TASK on r2SCAN geometries predicts that 4H-SiC (P63mc) doped with bismuth to 3.0×10²¹ cm⁻³ (6.25% of the silicon sites) (periodically repeated neutral dopants, k site coordinated by 4 C, r2SCAN lattice constants of the pristine host, site symmetry 3m, no SOC) (remark: not checked against measurements; another form is close in energy, and other methods may prefer it; its carriers are neither clearly free nor bound) has a mean energy of the Bi s level in the conduction band (above the valence band edge) of 3.36 eV, a bottom of the Bi s level in the conduction band (above the valence band edge) of 1.90 eV, a top of the Bi s level in the conduction band (above the valence band edge) of 4.22 eV, a filling of the Bi s level in the conduction band of 34 % and a share on Bi of the Bi s level in the conduction band of 34 %.